Simulation summary

| Formula | Method | Remark | Result |
|---|---|---|---|
| gas-phase reaction ZrCl3(NHtBu) → ZrCl3(NH2) + Me2C=CH2 | ωB97M(2)//PBE0-D3(BJ) | not checked against measurements | 298 K reaction enthalpy 83.5 kJ/mol |
| gas-phase formation of AlClF₂ and SiH₂ClF from AlF₃ and SiH₂Cl₂ via ligand exchange | ωB97M-V//ωB97X-D3(BJ) | not checked against measurements | ΔH_r(T = 298 K) -22.2 kJ/mol; molar Gibbs energy change on reaction at 100 °C and a pressure of 1 bar -27.7 kJ/mol; molar Gibbs energy change on reaction at 200 °C and a pressure of 1 bar -29.2 kJ/mol; molar Gibbs energy change on reaction at 300 °C and a pressure of 1 bar -30.7 kJ/mol; molar Gibbs energy change on reaction at 400 °C and a pressure of 1 bar -32.1 kJ/mol |
| the gas-phase abstraction AlF3 + H → AlF2 + HF | CCSD(T)//ωB97X-D3(BJ) | - | ΔH_r(T = 298 K) 83.4 kJ/mol |
| gas-phase reaction MoO2 → MoO + O | r²SCAN+rVV10//PBE0-D3(BJ) | not checked against measurements | ΔH_r(T = 298 K) 646.6 kJ/mol |